Calculated properties

* PbCd4SeTe4 [Fmmm, No. 69]: DFT (r2SCAN) average volume per atom 28.4 Å³ per atom
* HfZr2Zn3 [P4/mmm, No. 123]: DFT-PBEsol average volume per atom 17.7 Å³ per atom